Simulation summary

crystal; symmetry; case; functional; remark; result
dehydrated amorphous SiO2 surface exposing strained silicon atoms and bearing 1.4 free OH groups per square nanometer; -; "surface Si atom (bonded to 3 O, and to F of the adsorbate; 1.5 Å below the adsorbate-free surface's top heavy atom) beside reacted SiF4 (split into F3Si (on O) and F (on Si)), coverage 0.69 per nm²"; HSE06 ΔSCF on r2SCAN+rVV10 geometries; "its lab check passed, but had no case like this; one small patch, and a learned potential made the glass; the surface is metastable, as it has a lower form; other products may be lower"; "Si 2p3/2 binding energy (referenced to the vacuum level of the adsorbate-free surface, calibrated to one measured line) 109.44 eV; Si 2p3/2 core-level shift with respect to the substrate line 0.59 eV"
a-Al2O3 (7.2 OH/nm²); -; full inhibitor layer of trichloro(propyl)silane (bound by Si(nPr)Cl3 + H* → SiC3H7Cl2* + HCl), 1.11 nm² cell, 2.7 molecules per nm²; r2SCAN+rVV10; "one patch of a glass that a learned potential made; the slab has a lower form"; "energy of the highest occupied electronic state of the slab with respect to the vacuum level -6.84 eV; LUMO energy of the slab relative to the vacuum level -2.18 eV"
ordered Hf0.5Zr0.5O2; No. 7; Zr monovacancy, net spin 0 μB at charge -2 and 1 μB at charge -3, in a metastable form at charge -3; DD-r2SCAN; "a lower electronic state was found; one charge is never the lowest (negative U); one vibration describes it poorly; the host also self-traps holes; from an extrapolated curve; such barriers missed their lab check, and real ones can be far lower"; Marcus activation energy for hole capture by the defect in charge state -3 0.15 eV
reduced-density amorphous InGaZnO4 (ρ = 5.53 g cm⁻³); -; "O atom (bonded to 2 In and 1 Zn; 3.04 Å from the defect) (the lower in shift of 2 such) at an O vacancy holding one H (charge +1; as H on metal; the missing O was bonded to 3 In and 1 Zn; nearest metals In at 1.8 Å, In at 2.5 Å, In at 2.8 Å, In at 2.9 Å and Zn at 3.0 Å)"; r2SCAN; "not checked against measurements; a learned potential made the glass; without the cell's charged background, about 0.2 eV higher per unit of positive charge; with the core hole its sign may differ"; "O 1s BE shift (initial state only) vs. mean O BE of the defect-free film -0.22 eV; defect-induced initial-state shift in the O 1s binding energy of the same atom 0.25 eV"
amorphous CaMgSi2O6; -; reaction Si-O + H2O → Si-OH + H-O of one molecule with one Si-O bond, at one 1.59 Å bond picked as typical, with the attacked Si bonded to 4 O, and the leaving O to 1 Si and 2 Ca at angles of 129° and 130° to the bond; r2SCAN+rVV10; "not checked against measurements; a learned potential made the glass; other bonds change too; the search is unsure in glasses with a metal"; reactant complex energy with respect to the isolated molecule and the empty glass -0.94 eV
Hhfac adsorbed on Al-terminated θ-CuAl2(001); -; Hhfac: hexafluoroacetylacetone (enol); rev-vdW-DF2; -; "change in zero-point vibrational energy (ZPVE) upon adsorption -0.06 eV; sum of net atomic Bader charges over the adsorbate -3.23 e; work function shift on adsorption at 1 adsorbate per 1.83 nm² 0.45 eV; harmonic ν_max of the adsorbate 3447 1/cm"
single interstitial Na atom in a-La2Si2O7; -; charge +1, mean over cells; DD-PBE0 on r2SCAN geometries; "not checked against measurements; a learned potential made the glass"; effective migration barrier over 10 Å, measured from the lowest site 1.89 eV
O-doped wurtzite Al0.75Sc0.25N with O on 6.25% of anion sites and charge-compensating vacancies on 2.08% of cation sites; -; (0001) film at +3% biaxial strain, one quasi-random Al35Sc12N45O3 cell; PBEsol; not checked against measurements; "lattice parameter a 3.325 Å; cell parameter c 4.814 Å"
a-Si3N4 with 4.3 NH2/nm² and 4.3 NH/nm²; -; "reaction N-H* + Ru(C6H6)(chd) → N-Ru(C6H6)(chd·H)* (Ru(C6H6)(chd) = (benzene)(1,3-cyclohexadiene)ruthenium) at a full inhibitor layer of acetylacetone (enol) (bound by Hacac + NH2* → C5H7O2* + NH3; 3.4 per nm²), 1.16 nm² cell"; optB88-vdW//r2SCAN+rVV10; "not checked against measurements; from a constrained structure, not a true saddle; its edge-sharing tetrahedra may be unusually reactive; one patch of a glass that a learned potential made; the slab has a lower form"; "transition-state energy relative to the separated reactants 5.28 eV; activation barrier from the adsorbed state 6.04 eV; transition-state energy difference between the inhibited and uninhibited surfaces (inhibited − uninhibited, each at its best site) 4.69 eV"
zinc blende Al0.67Sc0.33N with Mg on 12.5% of the cation sites and compensating vacancies on 4.17% of the N sites; -; stress-free, one quasi-random Al26Sc16Mg6N46 cell; r2SCAN+rVV10; -; "average Bader charge of Al 2.47 e; average Bader charge of Sc 1.86 e; average Bader charge of Mg 1.66 e; average Bader charge of N -2.26 e"
Ni; No. 225; bound vacancy–nitrogen pair, ferromagnetic; RPBE; not checked against measurements; "log₁₀ c_v for 50% N trapping at 100 °C (c_v in vacancies per host atom) -6.1; log₁₀ c_v for 50% N trapping at 400 °C (c_v in vacancies per host atom) -3.7; log₁₀ c_v for 50% N trapping at 800 °C (c_v in vacancies per host atom) -2.6"
H-terminated Ge(110) (one H per surface Ge atom); -; "etch step (*Ge)(*GeH)GeF2 + HF(g) → (*Ge)GeF3 + *GeH2 (HF breaking the Ge-Ge chain bond; once the site has reacted with 1 HF), 1.36 nm² cell"; transition-state theory on r2SCAN+rVV10; this method missed its lab check on barriers; "log₁₀ of the barrier-crossing rate (s⁻¹ per free site) from the gas phase at 25 °C and 1 Torr -15.3; log₁₀ of the barrier-crossing rate (s⁻¹ per free site) from the gas phase at 250 °C and 1 Torr -7.7; log₁₀ of the barrier-crossing rate (s⁻¹ per free site) from the gas phase at 600 °C and 1 Torr -3.5; log10 of the rate constant in s⁻¹ for reaction from the adsorbed state at 25 °C -11.4; log10 of the rate constant in s⁻¹ for reaction from the adsorbed state at 250 °C -1.4; log10 of the rate constant in s⁻¹ for reaction from the adsorbed state at 600 °C 3.9"